Calculated properties

We ran HSE06 on Ba2MoO5 in P1 and found that its calculated band gap is 3.59 eV.
When Zn2MnV3O8 in C2/m is calculated with HSE06, the calculated band gap is 1.98 eV.
When P2O5 (amorphous) is measured, the optical gap is 8.6 eV (UV absorption edge). When phosphorus pentoxide in P4_12_12 is calculated with r2SCAN, the calculated band gap is 5.06 eV.
We ran r2SCAN+rVV10 on SrCuAgSb2 in I-4m2 and found that its calculated band gap is 0.00 eV.
In the lab, La2Hf2O7 (Fd-3m) shows a band gap of 5.6 eV (film, photoconductivity). We ran GW (G0W0@r2SCAN) on pyrochlore lanthanum hafnate and found that its calculated band gap is 6.47 eV.
We ran r2SCAN on Y2ThSi4 in Immm and found that its calculated band gap is 0.00 eV.
We ran HSE06 on Ti2Pt2SnSi in Pm and found that its calculated band gap is 1.44 eV.
We ran HSE06 on Fr2Li2CoO4 in P-1 and found that its calculated band gap is 3.23 eV.
We ran HSE06 on Sc4SeS2 in R-3m and found that its calculated band gap is 0.00 eV.
When Sc6Co5Cu in Immm is calculated with r2SCAN, the calculated band gap is 0.00 eV.
When BaScAu in P4/nmm is calculated with r2SCAN, the calculated band gap is 0.00 eV.
When Tl2PbCrCl6 in P-1 is calculated with HSE06, the calculated band gap is 2.76 eV.
When C10H4CuN5O2 in P-1 is calculated with HSE06, the calculated band gap is 1.87 eV.
We ran r2SCAN on ScHfAg in C2/m and found that its calculated band gap is 0.00 eV.
When Y4Ru2Cu in R-3m is calculated with r2SCAN, the calculated band gap is 0.00 eV.
When MgCrB14 in Imma is calculated with HSE06, the calculated band gap is 0.06 eV.